compound & space group & case & functional & remark & result \\
\hline
orthorhombic SrZrCu$_{10}$ & No. 47 & Zn$_\text{Cu}$ (site 2 of 5), site fraction 1/20 & r²SCAN & - & N(E) within ~0.4 eV of E$_F$ 0.520 states/eV per atom \\
trigonal Sc$_2$Zn$_2$O$_5$ & No. 164 & Vac$_\text{O}^{0}$ (next to 3 Sc and 3 Zn), 36-atom supercell & DD-RSH-CAM & - & theoretical largest energy gap near the Fermi level 3.578 eV; theoretical energy separation between the highest filled and lowest empty states 3.578 eV \\
Hf2Ta2WC5 & R-3m & - & GGA-PBEsol & - & N(E) within ~0.4 eV of E$_F$ 0.279 states/eV per atom \\
tetragonal TaNbC$_2$ & No. 129 & - & OFR2 & doubtful: it includes the strain energy of another functional's geometry & formation enthalpy -0.71 eV per atom \\
tetragonal TiRu$_2$Pt$_2$Al$_3$ & No. 99 & Mn$_\text{Ru}$ (next to 4 Al, 1 Pt, 5 Ru and 4 Ti), site fraction 1/8 & HSEsol & - & N(E) within ~0.4 eV of E$_F$ 0.203 states/eV per atom \\
breyite (calcium metasilicate) & - & S$_\text{O}$ (site 1 of 9), site fraction 1/36 & LDA & doubtful: it includes the strain energy of another functional's geometry & ΔE$_{sub}$ 4.35 eV \\
monoclinic Ni$_3$PdPt$_4$Sn$_4$ & No. 8 & - & PET-OMat-S (machine-learned potential) & - & formation enthalpy -0.28 eV per atom \\
monoclinic Hf$_2$PtGe$_2$ & No. 12 & Fe$_\text{Pt}$, dopant: Fe, 25% & MS-PBEl & - & N(E) within ~0.4 eV of E$_F$ 0.447 states/eV per atom \\
(100)-oriented triclinic Li$_2$TlMnBr$_6$ surface & No. 2 & 15.6 Å slab & HSE06 & doubtful: the cells may differ in a second way, such as a distortion that only some of them made, so their differences needn't come from the stated change & theoretical E$_{gap}$ 1.00 eV \\
Ni$_4$Au$_2$Si$_7$ & - & slab cut parallel to the (001) plane, about 8 Å thick, with palladium in place of the outermost nickel & TM & - & E$_{vac}$ − E$_F$ 4.91 eV \\
Ge$_2$SeTe & - & Li$_\text{Ge}$ (3-fold site) in a sheet, dopant: Li, 12.5% & GGA-PBEsol & doubtful & E$_{vac}$ − E$_F$ 4.43 eV \\
(110)-oriented monoclinic Ti$_3$Te$_4$ surface & No. 12 & 3.6 Å slab & r²SCAN & - & E$_{vac}$ − E$_F$ 4.36 eV \\